Calculated properties

We ran r²SCAN on diffusion of the interstitial B along the Σ9 (221)[1-10] symmetric tilt grain boundary in CsCl-type RuAl (remark: not checked against measurements; some host atoms leave their sites in the lowest form) and found that its migration barrier along [1-10] is 1.96 eV, its migration barrier along [11-4] is 2.61 eV, its lowest-direction migration energy relative to bulk is 0.59 eV and its migration barrier in the easiest direction minus the bulk's, plus the segregation energy is -1.19 eV.

When interstitial Be (Be_i) diffusion in zirconium (P63/mmc) is calculated with optB86b-vdW on r²SCAN geometries (remark: not checked against measurements; activation energies built on it missed their lab check), the E_m (3D) is 0.62 eV.

When diffusion of the pair of substitutional Ni and a vacancy on Si sites along the (114)[1-10] symmetric tilt grain boundary in C11b MoSi2 is calculated with RPBE (remark: not checked against measurements), the migration barrier along [1-10] is 1.65 eV, the migration barrier along [22-1] is 4.12 eV and the lowest-direction migration energy relative to bulk is 1.24 eV.

When Ni diffusing by the vacancy mechanism in rhodium aluminide (Pm-3m) (substitutional on the Rh site, paired with V_Rh) is calculated with PBEsol on r²SCAN geometries (remark: not checked against measurements; an upper bound; activation energies built on it missed their lab check), the E_m (3D) is 3.53 eV and the highest saddle-point energy for solute jumps, relative to the most stable solute–vacancy pair is 2.91 eV.

When diffusion of the pair of substitutional Cl and a vacancy on Ni sites in bulk MnP-type NiSi is calculated with RPBE (remark: not checked against measurements; the defect's lowest form includes an antisite, and might come apart), the diffusion barrier is 2.01 eV.

When vanadium diffusing by the vacancy mechanism in nickel monoaluminide (Pm-3m) (substitutional on the Al site, paired with V_Al) is calculated with RPBE on r²SCAN geometries (remark: not checked against measurements; activation energies built on it missed their lab check), the E_m (3D) is 2.02 eV and the highest saddle-point energy for solute jumps, relative to the most stable solute–vacancy pair is 2.02 eV.

We ran PBEsol on diffusion of the pair of substitutional W and a vacancy on Si sites in bulk fluorite NiSi2 (remark: not checked against measurements) and found that its diffusion barrier is 2.29 eV.

We ran optB86b-vdW on r²SCAN geometries on La diffusing by the vacancy mechanism in Ni2Al3 (P-3m1) (substitutional on the Al site, paired with V_Al) (remark: not checked against measurements; activation energies built on it missed their lab check) and found that its E_m in the (001) plane is 2.70 eV, its upper-bound activation energy for migration in three dimensions is 3.37 eV and its highest saddle-point energy for solute jumps, relative to the most stable solute–vacancy pair is 2.70 eV.